Simulation summary

compound, space group, system, functional, remark, result
"H-passivated Si(100)-(2×1), each dimer atom bonded to one H", -, "reaction Si-H* + Si(nPr)(OMe)3 → Si-Si(nPr)(OMe)2* + MeOH (ligand exchange on a hydrogen-ended surface), 1.18 nm² surface cell", rev-vdW-DF2//r2SCAN+rVV10, not checked against measurements, "adsorption energy before reaction (negative if bound) -0.50 eV; reaction energy (from the separated reactants to the separated products) 0.50 eV; reaction energy (from the separated reactants to the adsorbed products, before desorption) 0.20 eV; desorption energy of the gaseous product 0.30 eV"
TiC, Fm-3m, Si_Ti center, r²SCAN, not checked against measurements, solution energy (against bulk Si and bulk Ti) 4.49 eV
clean Mo(110) surface, -, "reaction Mo(NtBu)2(NMe2)2 → Mo(NtBu)(NMe2)2* + NtBu* (Mo(NtBu)2(NMe2)2 = bis(tert-butylimido)bis(dimethylamido)molybdenum) at a full inhibitor layer of 3-hexyne (bound by hexyne → C6H9* + ½ H2; 3.3 per nm²), less one molecule per cell,, 1.54 nm² supercell", optB88-vdW//r2SCAN+rVV10, "not checked against measurements; a higher saddle may lie on the way; from a constrained structure, not a true saddle; the inhibitors move aside, over an unknown barrier", "transition-state energy (relative to the separated reactants) 2.33 eV; activation barrier (from the adsorbed state) 3.50 eV; shift of the transition-state energy by the inhibitor (inhibited less uninhibited surface, each at its best site) 6.55 eV"
amorphous InGaZnO4, -, "O atom (bonded to 3 In and 1 Zn; 2.67 Å from the defect) at an O vacancy (charge 0; the missing O was bonded to 2 In, 1 Ga and 1 Zn; nearest metals In at 2.1 Å, Zn at 2.2 Å, In at 2.3 Å, Ga at 2.4 Å and Zn at 3.3 Å)", HSE06 on r2SCAN geometries, such values missed their lab check; a learned potential made the glass, quadrupole coupling C_Q of ¹⁷O -1.68 MHz
the gas-phase dissociation RuCpEt(CO)2 → RuEt(CO)2 + Cp, -, -, r2SCAN-D4//ωB97X-D3(BJ), not checked against measurements, bond dissociation energy at 0 K 3.63 eV
scission of SiF3* into SiF2* and F* on the (100) face of the δ phase of Ni2Si terminated by Ni (axes b < a < c), -, -, rev-vdW-DF2, -, F-Si distance in the transition state (breaking bond) 2.17 Å; magnitude of the transition state's imaginary frequency (rigid slab) 183 cm-1; net Bader charge on the adsorbate in the transition state -0.47 e; zero-point correction to the forward barrier -0.04 eV
α-cristobalite SiO2(101) with 4.9 F per nm², -, "ligand transfer F* + BCl3 → Cl* + BFCl2, which hands Cl to a top Si atom (originally bonded to 3 O and 1 F), 1.63 nm² cell", r2SCAN+rVV10, -, Bader charge of the reacting Si atom at the transition state 3.31 e; Bader charge of the reacting F atom at the transition state -0.88 e; Bader charge of the reacting B atom at the transition state 2.17 e; Bader charge of the reacting Cl atom at the transition state -0.67 e
isolated C⁰–Au⁰ atom pair, -, "lowest-energy state found, separate α and β spatial orbitals", scalar-relativistic r2SCAN, -, net number of unpaired spins (1.1 Å apart) 1; net number of unpaired spins (1.2 Å apart) 1; net number of unpaired spins (1.3 Å apart) 1; net number of unpaired spins (1.4 Å apart) 1; net number of unpaired spins (1.5 Å apart) 1; net number of unpaired spins (1.6 Å apart) 1
clean Cu(111) surface, -, "reaction RuCpEt(CO)2 → Ru(C5H5)Et(CO)* + CO* (RuCpEt(CO)2 = dicarbonyl(cyclopentadienyl)(ethyl)ruthenium), 0.88 nm² supercell, gas pressure 10 Pa", transition-state theory on rev-vdW-DF2//r2SCAN+rVV10, "this method missed its lab check on sticking probabilities; the product can fall back, so it assumes a further step that takes 1 s", "log10 of the net rate per site in s⁻¹, ignoring competing reactions (150 °C) -7.3; log10 of the net rate per site in s⁻¹, ignoring competing reactions (250 °C) -8.6; log10 of the net rate per site in s⁻¹, ignoring competing reactions (350 °C) -9.4; log10 of the net rate per site in s⁻¹, ignoring competing reactions (450 °C) -10.0"
isolated Y atom on suspended pristine graphene, -, -, r2SCAN+rVV10, not checked against measurements; assumes that the spin changes freely, barrier to pass through the sheet from where it lands 8.83 eV
amorphous phase of In-Ga-Zn-O with 2:1:1 cation stoichiometry, -, "H atom (neighbours Zn at 1.69 Å (which has 4 O), In at 1.91 Å (5 O); nearest O at 2.48 and 2.49 Å) at interstitial H (charge -1; as H on metal; nearest metals Zn at 1.7 Å, In at 1.9 Å, In at 2.6 Å, Zn at 2.7 Å and In at 3.0 Å)", HSE06 on r2SCAN geometries, "such values missed their lab check, which had only other elements; a learned potential made the glass; usually not the lowest form at this charge", quadrupole coupling C_Q of ²H 0.044 MHz; field-gradient asymmetry η 0.52
second intermediate in the aqueous cleavage of the Si-O bond of SiF3-OSi(CH3)3 (a cluster model of a silylated oxide or low-k film) by HF with H3O⁺, -, "3 further explicit waters, etchant at 1 mol/L, its parts already together, associative path; at this point: adduct", B3LYP-D4/C-PCM, -, Si-O distance (bond to the leaving group) 1.831 Å